Computed values

Formula & Symmetry & Functional & V/N [A^3/atom] \\
\hline
MnPd7As2Te2 & I4/mmm & DFT-r2SCAN & 18.9 \\